Calculated properties

At the r2SCAN+rVV10 level, the reaction Si-Si + NH3 → Si-NH2 + H-Si of one molecule with one Si-Si bond in Si-rich a-SiN:H with 13 at.% H (Si₅₂N₅₆H₁₆ model) (at one 2.37 Å bond picked as typical, with the attacked Si bonded to 2 N and 2 Si, and the leaving Si to 1 H, 2 N and 1 Si at angles of 100°, 114° and 119° to the bond, with the molecule beside it, before it reacts) (remark: the glass is a bond-switching model) shows a distance d between the Si at the site of attack and the leaving Si of 2.36 Å, a Si···N separation of the attacked centre and the guest molecule's N of 5.60 Å, a distance between the N of the molecule and the transferred H of 1.02 Å and a distance between the leaving Si and the transferred H of 5.17 Å. According to r2SCAN+rVV10, the reaction Si-Si + H2 → Si-H + H-Si of one molecule with one Si-Si bond in amorphous SiOₓ with x = 1.5 (modelled as Si44O66) (at one 2.41 Å bond picked as typical, with the attacked Si bonded to 4 Si, and the leaving Si to 2 O and 2 Si at angles of 102°, 110° and 118° to the bond, in the product) (remark: the glass is a bond-switching model) has a distance d between the Si at the site of attack and the leaving Si of 3.41 Å, a d(Si–H) between the attacked atom and the attacking atom from the molecule of 1.48 Å, a distance d(H–H) between the molecule's attacking atom and the atom being transferred of 2.12 Å and a distance between the leaving Si and the transferred H of 1.47 Å.